Calculations on La₂ZnFeO₆ [R3̄, rhombohedral] with r2SCAN+U yield a La-projected mean phonon frequency of 117 1/cm, a Zn-projected mean phonon frequency of 209 1/cm, a Fe-projected mean phonon frequency of 296 1/cm and an O-projected mean phonon frequency of 343 1/cm.
With r²SCAN, we obtain for CaSc(BO₃)₂ [R3̄, rhombohedral] a Ca-projected mean phonon frequency of 182 1/cm, a Sc-projected mean phonon frequency of 200 1/cm, a B-projected mean phonon frequency of 811 1/cm and an O-projected mean phonon frequency of 446 1/cm.
With r2SCAN+rVV10, we obtain for Ba₂YInTe₅ [Cmc2₁, orthorhombic] a Ba-projected mean phonon frequency of 79 1/cm, an Y-projected mean phonon frequency of 126 1/cm, an In-projected mean phonon frequency of 113 1/cm and a Te-projected mean phonon frequency of 93 1/cm.
Calculations on C₈H₄N₂O₂ [P2₁/c, monoclinic] with r2SCAN+rVV10 yield a C-projected mean phonon frequency of 895 1/cm, a H-projected mean phonon frequency of 1648 1/cm, an O-projected mean phonon frequency of 599 1/cm and a N-projected mean phonon frequency of 704 1/cm.
With r2SCAN+rVV10, we obtain for LaPdBi [F4̄3m, cubic] a La-projected mean phonon frequency of 115 1/cm, a Pd-projected mean phonon frequency of 89 1/cm and a Bi-projected mean phonon frequency of 87 1/cm.
Calculations on AlSnSbO₆ [P3̄1c, trigonal] with r²SCAN yield an Al-projected mean phonon frequency of 424 1/cm, a Sn-projected mean phonon frequency of 204 1/cm, a Sb-projected mean phonon frequency of 252 1/cm and an O-projected mean phonon frequency of 502 1/cm.
With r2SCAN+U, we obtain for GaZrMoO₆ [P4₂nm, tetragonal] a Ga-projected mean phonon frequency of 214 1/cm, a Zr-projected mean phonon frequency of 203 1/cm, a Mo-projected mean phonon frequency of 251 1/cm and an O-projected mean phonon frequency of 443 1/cm.
With r²SCAN, we obtain for K₃Ho(PO₄)₂ [P2₁/m, monoclinic] a K-projected mean phonon frequency of 144 1/cm, a Ho-projected mean phonon frequency of 129 1/cm, a P-projected mean phonon frequency of 645 1/cm and an O-projected mean phonon frequency of 484 1/cm.
Calculations on La₃Y₁₃O₂₄ [C2, monoclinic] with r²SCAN yield a La-projected mean phonon frequency of 151 1/cm, an Y-projected mean phonon frequency of 194 1/cm and an O-projected mean phonon frequency of 386 1/cm.
With r²SCAN, we obtain for Pd₄Se [P4̄2₁c, tetragonal] a Pd-projected mean phonon frequency of 118 1/cm and a Se-projected mean phonon frequency of 173 1/cm.
With r²SCAN, we obtain for fluorite-type PtSn₂ [Fm3̄m, cubic] a Pt-projected mean phonon frequency of 87 1/cm and a Sn-projected mean phonon frequency of 123 1/cm.
With r2SCAN+U+rVV10, we obtain for KMgMnCl₆ [C2/c, monoclinic] a K-projected mean phonon frequency of 112 1/cm, a Mg-projected mean phonon frequency of 241 1/cm, a Mn-projected mean phonon frequency of 208 1/cm and a Cl-projected mean phonon frequency of 164 1/cm.